DFT results

| Compound | Method | Remark | Result |
|---|---|---|---|
| Al0.625Ga0.375As0.875Sb0.125/MgS interface, coherently strained to (110)-oriented GaAs | HSE06 + SOC | - | valence band offset E_v(Al0.625Ga0.375As0.875Sb0.125) − E_v(MgS) 2.86 eV; theoretical energy gap of Al0.625Ga0.375As0.875Sb0.125 1.55 eV; theoretical energy gap of MgS 4.53 eV |
| β-Ga1.5Al0.5O3/β-Ga0.5Al1.5O3 interface, coherently strained to (001)-oriented β-Ga1.5Al0.5O3 | a dielectric-dependent hybrid + SOC | this method failed a lab check: barrier for holes | valence band offset E_v(β-Ga1.5Al0.5O3) − E_v(β-Ga0.5Al1.5O3) 0.270 eV |
| Ga0.375Al0.625N/GaN interface, coherently strained to (10−10)-oriented Ga0.375Al0.625N | HSE06 + SOC | this method failed a lab check: barrier for holes | valence band offset E_v(Ga0.375Al0.625N) − E_v(GaN) -0.552 eV |
| LaYO3/BaZrO3 interface, coherently strained to (001)-oriented LaYO3 | a dielectric-dependent hybrid + SOC | - | valence band offset E_v(LaYO3) − E_v(BaZrO3) 0.158 eV; theoretical energy gap of LaYO3 6.86 eV; theoretical energy gap of BaZrO3 5.10 eV |